Simulation summary

Q: What does r²SCAN give for an O vacancy with added 2 F near the interface of amorphous Al2O3 on amorphous InGaZnO4 (6.6 Å into the amorphous InGaZnO4 from interface 2) (remark: one site in one model; a lower structure may be missing; not checked against measurements)?
A: The BE (positive if bound) vs. 2 separate interstitial F 6.3 Å into a-InGaZnO4, EF set at the a-InGaZnO4 VBM is 1.86 eV.